When Hf2TlC MAX phase is calculated with r2SCAN, the ratio of absorption cross-section to particle volume for a small sphere suspended in water at wavelengths of 400 to 700 nm is 16 μm²/μm³ and the ratio of absorption cross-section to particle volume for a small sphere suspended in water at wavelengths of 700 to 1350 nm is 5.0 μm²/μm³.
When Y2Zr3Ni2 (C2/m) is calculated with r2SCAN, the ratio of absorption cross-section to particle volume for a small sphere suspended in water at wavelengths of 400 to 700 nm is 16 μm²/μm³ and the ratio of absorption cross-section to particle volume for a small sphere suspended in water at wavelengths of 700 to 1350 nm is 5.1 μm²/μm³.
We ran r2SCAN on MgZn10Ga2 (Fmmm) and found that its ratio of absorption cross-section to particle volume for a small sphere suspended in water at wavelengths of 400 to 700 nm is 5.0 μm²/μm³ and its ratio of absorption cross-section to particle volume for a small sphere suspended in water at wavelengths of 700 to 1350 nm is 1.3 μm²/μm³.
When Sc6MgNi2 (Immm) is calculated with r2SCAN, the ratio of absorption cross-section to particle volume for a small sphere suspended in water at wavelengths of 400 to 700 nm is 20 μm²/μm³ and the ratio of absorption cross-section to particle volume for a small sphere suspended in water at wavelengths of 700 to 1350 nm is 5.6 μm²/μm³.
We ran r2SCAN on Pd2PtAl (I4/mcm) and found that its ratio of absorption cross-section to particle volume for a small sphere suspended in water at wavelengths of 400 to 700 nm is 14 μm²/μm³ and its ratio of absorption cross-section to particle volume for a small sphere suspended in water at wavelengths of 700 to 1350 nm is 4.9 μm²/μm³.
We ran r2SCAN on SrAu4Ga2Al (R-3m) and found that its ratio of absorption cross-section to particle volume for a small sphere suspended in water at wavelengths of 400 to 700 nm is 14 μm²/μm³ and its ratio of absorption cross-section to particle volume for a small sphere suspended in water at wavelengths of 700 to 1350 nm is 2.9 μm²/μm³.
When Heusler Co2FeSn (Fm-3m) is calculated with r2SCAN, the ratio of absorption cross-section to particle volume for a small sphere suspended in water at wavelengths of 400 to 700 nm is 18 μm²/μm³ and the ratio of absorption cross-section to particle volume for a small sphere suspended in water at wavelengths of 700 to 1350 nm is 6.5 μm²/μm³.
We ran r2SCAN on Sc3RuAl3Si2 (P-62m) and found that its ratio of absorption cross-section to particle volume for a small sphere suspended in water at wavelengths of 400 to 700 nm is 10 μm²/μm³ and its ratio of absorption cross-section to particle volume for a small sphere suspended in water at wavelengths of 700 to 1350 nm is 4.1 μm²/μm³.
We ran r2SCAN on Mg2Ni (Fddd) and found that its ratio of absorption cross-section to particle volume for a small sphere suspended in water at wavelengths of 400 to 700 nm is 14 μm²/μm³ and its ratio of absorption cross-section to particle volume for a small sphere suspended in water at wavelengths of 700 to 1350 nm is 5.6 μm²/μm³.
When CuAg2Au (I4/mmm) is calculated with r2SCAN, the ratio of absorption cross-section to particle volume for a small sphere suspended in water at wavelengths of 400 to 700 nm is 35 μm²/μm³ and the ratio of absorption cross-section to particle volume for a small sphere suspended in water at wavelengths of 700 to 1350 nm is 0.76 μm²/μm³.
We ran r2SCAN on Li2Mg2IrAuIn2 (P-4m2) and found that its ratio of absorption cross-section to particle volume for a small sphere suspended in water at wavelengths of 400 to 700 nm is 32 μm²/μm³ and its ratio of absorption cross-section to particle volume for a small sphere suspended in water at wavelengths of 700 to 1350 nm is 3.0 μm²/μm³.
When Pt2ZnIn (P4/mmm) is calculated with r2SCAN, the ratio of absorption cross-section to particle volume for a small sphere suspended in water at wavelengths of 400 to 700 nm is 18 μm²/μm³ and the ratio of absorption cross-section to particle volume for a small sphere suspended in water at wavelengths of 700 to 1350 nm is 6.7 μm²/μm³.
When LaRhTe (P63/mmc) is calculated with r2SCAN, the ratio of absorption cross-section to particle volume for a small sphere suspended in water at wavelengths of 400 to 700 nm is 14 μm²/μm³ and the ratio of absorption cross-section to particle volume for a small sphere suspended in water at wavelengths of 700 to 1350 nm is 5.0 μm²/μm³.
We ran r2SCAN+rVV10 on Pb2As2Po5 (P-3m1) and found that its ratio of absorption cross-section to particle volume for a small sphere suspended in water at wavelengths of 400 to 700 nm is 6.7 μm²/μm³ and its ratio of absorption cross-section to particle volume for a small sphere suspended in water at wavelengths of 700 to 1350 nm is 1.0 μm²/μm³.
When Mo3Se4 (R-3) is calculated with r2SCAN, the ratio of absorption cross-section to particle volume for a small sphere suspended in water at wavelengths of 400 to 700 nm is 8.6 μm²/μm³ and the ratio of absorption cross-section to particle volume for a small sphere suspended in water at wavelengths of 700 to 1350 nm is 4.5 μm²/μm³.
When Ti2MoTc3 (P4/mmm) is calculated with r2SCAN, the ratio of absorption cross-section to particle volume for a small sphere suspended in water at wavelengths of 400 to 700 nm is 8.1 μm²/μm³ and the ratio of absorption cross-section to particle volume for a small sphere suspended in water at wavelengths of 700 to 1350 nm is 3.0 μm²/μm³.